Calculated properties

A pair made of Ga incorporated on the In sublattice and N incorporated on the O sublattice in bixbyite In2O3 (Ia-3) (charge +2, spin 1/2, on the In site with 6 O at a mean 2.19 Å, about C1 symmetry, nucleus: In with 6 O at 2.10 to 2.26 Å, 3.15 Å from the atom with the most spin) was studied in r2SCAN on HSE06 geometries (remark: the isotropic part lacks core polarization), where its Fermi contact hyperfine parameter a of ¹¹⁵In equals 55.5 MHz and its anisotropic ¹¹⁵In hyperfine interaction constant b (A∥ = a + 2b) equals 5.01 MHz.